Simulation summary

[HSE06 on r2SCAN geometries] C-doped AlSb (F-43m, 5.4×10²⁰ cm⁻³, 3.12% of Sb sites substituted), periodic array of neutral dopants, at the undoped r2SCAN+rVV10 lattice, no spin-orbit coupling (remark: this method missed its lab check): optical effective mass m*_opt (undoped host, rigid bands, same hole concentration) = 0.413 mₑ, rigid-band unscreened plasma energy of the pristine host at equal hole density = 1.34 eV